Simulation summary

With r2SCAN+rVV10 on r2SCAN geometries, we obtain for a single interstitial Zn atom in a-Al3O3N (Fermi level at mid-gap) (remark: not checked against measurements; a learned potential made the glass) a most stable charge state of 2 e.
With HSE06 on r2SCAN geometries, we obtain for a single interstitial La atom in a-SiO2 (Fermi level at mid-gap) (remark: not checked against measurements; a learned potential made the glass) a most stable charge state of 1 e.
With HSE06 on r2SCAN geometries, we obtain for a single interstitial Cu atom in a-AlN (Fermi level at mid-gap) (remark: not checked against measurements; a learned potential made the glass) a most stable charge state of 1 e.
With r2SCAN+rVV10 on r2SCAN geometries, we obtain for an extra Ru atom in organosilicate glass (SiCOH) with one methyl group to each Si (Fermi level at mid-gap) (remark: not checked against measurements; the glass is a bond-switching model; a higher charge may be more stable) a most stable charge state of 0.00 e.
With HSE06 on r2SCAN geometries, we obtain for interstitial W at the Frank partial of interstitial type in Si in No. 227 (Burgers vector 1/3⟨111⟩, line along ⟨110⟩, fault plane (111), core structure: 5/7 ring, with every atom fourfold, one defect per 15.4 Å of line) (remark: not checked against measurements) a most stable charge state (at the core, Fermi level at mid-gap) of 0.00 e, a most stable charge state (in the bulk, Fermi level at mid-gap) of 0.00 e and a transition level above the bulk valence band (+1/0, in the bulk) of 0.37 eV.
With HSE06 on r2SCAN geometries, we obtain for O on N's site at the threading screw (c-type) dislocation in GaN in No. 186 (Burgers vector [0001], line along [0001], lowest core structure found, one defect per 10.4 Å of line) (remark: not checked against measurements) a most stable charge state (at the core, Fermi level at mid-gap) of 1 e, a most stable charge state (in the bulk, Fermi level at mid-gap) of 1 e and a transition level above the bulk valence band (+1/-1, at the core) of 2.44 eV.
With PBEsol on r2SCAN geometries, we obtain for an extra Cu atom in amorphous GeS2 (Fermi level at mid-gap) (remark: not checked against measurements; a learned potential made the glass; no lower charge was tried; the guest binds to a flaw of the glass in some cells) a most stable charge state of -1 e.
Calculations on a single interstitial Be atom in a-SiO2 (Fermi level at mid-gap) with r2SCAN+rVV10 on r2SCAN geometries (remark: not checked against measurements; a learned potential made the glass; no lower charge was tried) yield a most stable charge state of 0.00 e.
With PBEsol on r2SCAN geometries, we obtain for an extra Tl atom in hydrogenated amorphous silicon carbonitride (SiCN:H) with 39% H (Fermi level at mid-gap) (remark: not checked against measurements; the glass is a bond-switching model) a most stable charge state of 1 e.
Calculations on one additional Na atom in a densified amorphous SiO2 network (Fermi level at mid-gap) with PBEsol on r2SCAN geometries (remark: not checked against measurements; the glass is a bond-switching model) yield a most stable charge state of 1 e.
Calculations on Sn_i in a-SiN:H ([H] = 20 at.%) (Fermi level at mid-gap) with PBEsol on r2SCAN geometries (remark: not checked against measurements; the glass is a bond-switching model; no lower charge was tried; the guest binds to a flaw of the glass in some cells) yield a most stable charge state of 0.00 e.
With DD-PBE0 on r2SCAN geometries, we obtain for an extra Na atom in organosilicate glass (SiCOH) with two methyl groups to three Si (Fermi level at mid-gap) (remark: not checked against measurements; the glass is a bond-switching model) a most stable charge state of 1 e.
Calculations on an extra Al atom in porous organosilicate glass (SiCOH) with two methyl groups to three Si (Fermi level at mid-gap) with DD-PBE0 on r2SCAN geometries (remark: not checked against measurements; the glass is a bond-switching model) yield a most stable charge state of 1 e.
With DD-PBE0 on r2SCAN geometries, we obtain for Ca_i in a-SiN:H ([H] = 20 at.%) (Fermi level at mid-gap) (remark: not checked against measurements; the glass is a bond-switching model; no lower charge was tried; the guest binds to a flaw of the glass in some cells) a most stable charge state of 0.00 e.
With r2SCAN, we obtain for an extra Li atom in organosilicate low-k glass (SiCOH) with one methyl group bonded to each Si (Fermi level at mid-gap) (remark: not checked against measurements; the glass is a bond-switching model) a most stable charge state of 1 e.
Calculations on a single interstitial Al atom in a-Si4O5N2 (Fermi level at mid-gap) with DD-PBE0 on r2SCAN geometries (remark: not checked against measurements; a learned potential made the glass) yield a most stable charge state of 1 e.
Calculations on a single interstitial Cu atom in a-Si4O5N2 (Fermi level at mid-gap) with r2SCAN+rVV10 on r2SCAN geometries (remark: not checked against measurements; a learned potential made the glass) yield a most stable charge state of 1 e.
Calculations on a single interstitial Sb atom in a-Al2O3 (Fermi level at mid-gap) with r2SCAN+rVV10 on r2SCAN geometries (remark: not checked against measurements; a learned potential made the glass) yield a most stable charge state of 1 e.
With r2SCAN+rVV10 on r2SCAN geometries, we obtain for a single interstitial Cu atom in a-Ta2O5 (Fermi level at mid-gap) (remark: not checked against measurements; a learned potential made the glass) a most stable charge state of 2 e.
Calculations on an excess Al atom dissolved in fluorosilicate glass (SiOF) at 7% F (Fermi level at mid-gap) with DD-PBE0 on r2SCAN geometries (remark: not checked against measurements; the glass is a bond-switching model) yield a most stable charge state of 1 e.
With HSE06 on r2SCAN geometries, we obtain for a single interstitial Cu atom in a-MgSiO3 (Fermi level at mid-gap) (remark: not checked against measurements; a learned potential made the glass) a most stable charge state of 1 e.
With r2SCAN, we obtain for a single interstitial Cu atom in a-HfSiO4 (Fermi level at mid-gap) (remark: not checked against measurements; a learned potential made the glass) a most stable charge state of 1 e.
With r2SCAN, we obtain for a single interstitial Mo atom in a-Zr2Al2O7 (Fermi level at mid-gap) (remark: not checked against measurements; a learned potential made the glass) a most stable charge state of 3 e.
With DD-PBE0 on r2SCAN geometries, we obtain for an extra Sr atom in organosilicate low-k glass (SiCOH) with one methyl group bonded to each Si (Fermi level at mid-gap) (remark: not checked against measurements; the glass is a bond-switching model) a most stable charge state of 2 e.